* C2Sc2V(010) (C2/c), 19.3 Å film: AM05 density of states within about 0.2 eV of the Fermi level 0.675 states/eV per atom
* Pt4V (I4/m): vdW-DF-cx density of states within about 0.2 eV of the Fermi level 1.238 states/eV per atom
* CoCu2Ni3(100) (Pmn2_1), 4.9 Å film: HSE06 density of states within about 0.2 eV of the Fermi level 0.266 states/eV per atom, spin polarisation near the Fermi level 12.84 %, largest spin moment on one atom 2.242 μB
* Au3CoNi2Sn6(100) (C2/m), 19.0 Å film: r²SCAN density of states within about 0.2 eV of the Fermi level 0.549 states/eV per atom
* CaNiSi2 (P63/mmc), (11-20) surface, 5.8 Å film: r2SCAN+rVV10 (remark: doubtful) density of states within about 0.2 eV of the Fermi level 0.587 states/eV per atom
* RhRu4Ti5(110) (P4/mmm), 8.6 Å film: r2SCAN+SOC density of states within about 0.2 eV of the Fermi level 0.653 states/eV per atom
* Sc2AgGa (P4/mmm), (110) surface, 11.7 Å film: PBEsol density of states within about 0.2 eV of the Fermi level 0.914 states/eV per atom
* AgAl2Cu2(100) (P4/mbm), 7.1 Å film: HSE06 density of states within about 0.2 eV of the Fermi level 0.185 states/eV per atom
* Hf2ScZr4(10-11) (R-3m), 8.2 Å film: r2SCAN+SOC density of states within about 0.2 eV of the Fermi level 1.432 states/eV per atom
* InPd7Sb2(100) (I4/mmm), 6.0 Å film: PBEsol density of states within about 0.2 eV of the Fermi level 0.417 states/eV per atom
* CNSc4(010) (C2/m), 4.9 Å film: r2SCAN+D3(BJ) density of states within about 0.2 eV of the Fermi level 1.006 states/eV per atom
* ScGe2 (Cmcm), (100) surface, 7.7 Å film: HISS density of states within about 0.2 eV of the Fermi level 0.450 states/eV per atom
* CaIrRhSn2(100) (P4/nmm), 4.4 Å film: LDA (remark: doubtful) density of states within about 0.2 eV of the Fermi level 0.682 states/eV per atom
* NiSn(10-11) (P6/mmm), 5.2 Å film: HSE06 density of states within about 0.2 eV of the Fermi level 0.387 states/eV per atom
* BaMgAg (I4/mmm), (100) surface, 4.7 Å film: N12 density of states within about 0.2 eV of the Fermi level 0.753 states/eV per atom
* Pt2Th (I4/mmm): HLE17 density of states within about 0.2 eV of the Fermi level 0.366 states/eV per atom